DFT results

- Mo4SSe7 (space group P3m1), +0.8% biaxial strain in the (0001) plane: optB88-vdW directional harmonic mean hole mass ⟨1/m_h*⟩⁻¹ 0.992 m0
- silver copper tin antimonide Ag6Cu6Sn3Sb (space group Pmm2), -4.5% biaxial strain in the (001) plane, other dimensions held: DFT-LDA (remark: doubtful) D(E) averaged from about 0.4 eV below to about 0.4 eV above E_F 0.232 states/eV per atom